At the DFT-r2SCAN level, a S interstitial defect in Mn$_4$Si$_7$ (space group #116) (remark: with the framework broken) shows an E$_{bind}$ (single S interstitial) of -4.59 eV.

According to DFT-r2SCAN, LiMoS$_2$ (space group #2) has an E$_{form}$ of -1.14 eV per atom.

According to DFT-r2SCAN, trirutile nickel tantalate has an elastic shear modulus of 95 GPa and a modulus of elasticity of 247 GPa.

At the DFT-r2SCAN level, CaMg$_3$O$_4$ (space group #65) shows a V/N of 10.5 Å^3/atom.

According to r²SCAN+rVV10, Ni$_3$Se$_8$ (space group #148) has a V/N of 19.0 Å^3/atom.

According to the study of adsorption in HSE06+D4 (starting from r²SCAN's structures), the (121) facet of Pt$_3$Cd$_2$ (space group #83) has an adsorption energy ΔE_H calculated with HSE06+D4 of -0.84 eV, an adsorption energy E$_{ads}$ of CO calculated using HSE06 with the D4 dispersion correction of -2.19 eV and a HSE06-D4 adsorption energy of H relative to that of CO of 1.35 eV.

According to r²SCAN+rVV10, the (10$\bar{1}$1) facet of selenium hexafluoride (space group #148) has a specific surface energy of 0.10 J m-2.

According to DFT-r2SCAN, HoIn (space group Pm-3m) has a direction-averaged CLTE at 300 K (full QHA with r2SCAN) of 16.2 ppm/K and a degree of cancellation of the positive thermal expansivity contribution by negative-γ phonon modes at T = 300 K (r2SCAN meta-GGA) of 0.00 %.

At the DFT-r2SCAN level, Zr$_6$Zn$_{23}$Si (space group #225) shows an incompressibility of 114 GPa.

At the r²SCAN+U level, Mg$_3$TiV$_{16}$O$_{36}$ (space group #1) shows an E$_{form}$ of -2.51 eV per atom.

At the B3LYP level, Cu$_8$MgZn$_{15}$Al$_8$S$_{32}$ (space group #82) shows a mass per unit volume of 3.55 g/cm3 and an E$_{compound}$ − E$_{competing}$ phases of 1 meV per atom.

According to DFT-r2SCAN, KNaCdP2O7 (space group P21/c) has a calculated E$_g$ of 4.31 eV.